Simulation summary

PBE gives a neutral In-site vacancy (V_In) in GeIn2O7Si (Cm) (33-atom cell) a net spin moment of the cell of 2.999 μB and a largest spin moment on one atom of 0.347 μB.
revPBE gives a neutral Ge-site vacancy (V_Ge) (site 1 of 4) in Ge4Si3Sn (R3m) (32-atom cell) a density of states within about 0.4 eV of the Fermi level of 0.172 states/eV per atom.